Calculated properties

Within GGA-PBEsol, Mg$_2$Pt$_3$Pd$_8$ in P-1 is found to have a V/N of 14.8 Å3/atom. A (110)-oriented surface of BaI$_2$O$_6$ in C2/c (slab thickness = 12.3 Å) was studied in r²SCAN+D3(BJ)-ATM, where its electron affinity (EA) equals 2.42 eV. The (010) surface of BaVSn2F8 in P-1 (11.0 Å film) was studied in r²SCAN, where its electron affinity (EA) equals 2.24 eV. Within M05-2X, In4AlP3Sb2 in Imm2 is found to have a calculated band-gap energy of 2.66 eV.